First-principles data

compound & space group & case & theory & remark & result \\
\hline
cubic ZrC & - & +3% (110) biaxial strain & HSE06 & - & density of states within about 0.2 eV of the Fermi energy 0.105 states/eV per atom; strain energy 37.11 meV atom⁻¹; ⟨σ∥⟩ (tension positive) 14.60 GPa \\
PtCuAl6 & P4/mmm & - & OFR2 & - & density of states within about 0.2 eV of the Fermi energy 0.390 states/eV per atom \\
Cd5SeTe4 & R-3m & - & PBEsol & - & density of states within about 0.2 eV of the Fermi energy 0.364 states/eV per atom; Hill shear modulus 23.35 GPa; VRH-averaged elastic modulus E 61.88 GPa; second-order elastic constant C11 86.81 GPa; second-order elastic constant C12 42.69 GPa; second-order elastic constant C13 46.70 GPa \\
La2Au3Cu & Pmm2 & - & EV93 & - & density of states within about 0.2 eV of the Fermi energy 0.721 states/eV per atom \\
Nb2CSb MAX phase & P63/mmc & - & r2SCAN & - & density of states within about 0.2 eV of the Fermi energy 0.529 states/eV per atom \\
CrB-type NbB & Cmcm & +1.6% (001) biaxial strain & PBEsol & - & density of states within about 0.2 eV of the Fermi energy 0.250 states/eV per atom; average electron speed at the Fermi level 5.841 10⁵ m/s; strain energy 10.25 meV atom⁻¹; ⟨σ∥⟩ (tension positive) 8.847 GPa \\
Ag3Al & P-6m2 & - & GAM & - & density of states within about 0.2 eV of the Fermi energy 0.250 states/eV per atom; average electron speed at the Fermi level 9.902 10⁵ m/s \\
HfTiOS & R3m & - & HISS & - & density of states within about 0.2 eV of the Fermi energy 0.339 states/eV per atom; average electron speed at the Fermi level 4.632 10⁵ m/s \\
WTaNbMo3 & Cmm2 & - & HSE03 & - & density of states within about 0.2 eV of the Fermi energy 0.445 states/eV per atom \\
Ti3NbGa2N2 & P3m1 & - & rev-vdW-DF2 & - & density of states within about 0.2 eV of the Fermi energy 0.488 states/eV per atom \\
IrNi & Pm-3m & - & HSE12 & doubtful: a missing or small moment may come from starting with too little spin, or none & density of states within about 0.2 eV of the Fermi energy 0.664 states/eV per atom; average electron speed at the Fermi level 6.419 10⁵ m/s; Hill shear modulus 91.78 GPa; VRH-averaged elastic modulus E 251.5 GPa; second-order elastic constant C11 340.6 GPa; second-order elastic constant C12 313.9 GPa \\
PtB & I4/mmm & - & r2SCAN & - & density of states within about 0.2 eV of the Fermi energy 0.091 states/eV per atom; unscreened plasma energy averaged over polarisation directions 3.531 eV; intraband plasma energy for polarisation parallel to the basal plane 3.950 eV; c-axis Drude plasma frequency 2.490 eV; product of resistivity and electron mean free path, averaged over directions 36.60 10⁻¹⁶ Ω m²; ab-plane ρ × λ 30.82 10⁻¹⁶ Ω m² \\
WMoCrC3 & P-6 & - & BLYP & - & density of states within about 0.2 eV of the Fermi energy 0.241 states/eV per atom \\
L12 NiAu3 & Pm-3m & - & PBEsol & doubtful & density of states within about 0.2 eV of the Fermi energy 0.614 states/eV per atom; average electron speed at the Fermi level 4.746 10⁵ m/s \\
Ni2Si & P-62m & - & r2SCAN & - & density of states within about 0.2 eV of the Fermi energy 0.312 states/eV per atom \\
Hf3C2 & P-3m1 & - & r²SCAN+SOC & - & density of states within about 0.2 eV of the Fermi energy 0.539 states/eV per atom \\
WMoSi2C4 & P3m1 & +1% uniaxial deformation along [0001] & OFR2 & - & density of states within about 0.2 eV of the Fermi energy 0.415 states/eV per atom; strain energy 1.375 meV atom⁻¹; stress along the uniaxial loading direction (positive for tension) 4.055 GPa \\
Mg3Ir2Ag & P4/mmm & - & PBEsol+SOC & - & density of states within about 0.2 eV of the Fermi energy 0.419 states/eV per atom \\
ScZrP & P4/nmm & - & PBEsol & - & density of states within about 0.2 eV of the Fermi energy 0.897 states/eV per atom; Hill shear modulus 55.72 GPa; VRH-averaged elastic modulus E 143.6 GPa; second-order elastic constant C11 143.1 GPa; second-order elastic constant C12 96.22 GPa; second-order elastic constant C13 77.41 GPa \\
Ca2Rh3Sb & R-3m & - & r²SCAN+D3(BJ) & - & density of states within about 0.2 eV of the Fermi energy 0.519 states/eV per atom \\
BaSrPdAg & Amm2 & - & HSE03 & - & density of states within about 0.2 eV of the Fermi energy 0.454 states/eV per atom; average electron speed at the Fermi level 5.268 10⁵ m/s \\
Ga2TeSe & R-3m & +3% [11-20]/[1-100] shear strain & optB86b-vdW & - & density of states within about 0.2 eV of the Fermi energy 0.403 states/eV per atom; average electron speed at the Fermi level 9.397 10⁵ m/s \\
4H hexagonal Ag & - & +1% (0001) biaxial strain & MN12-SX & - & density of states within about 0.2 eV of the Fermi energy 0.244 states/eV per atom; average electron speed at the Fermi level 15.44 10⁵ m/s \\
Pt5CdP & P4/mmm & - & SCAN & - & density of states within about 0.2 eV of the Fermi energy 0.389 states/eV per atom \\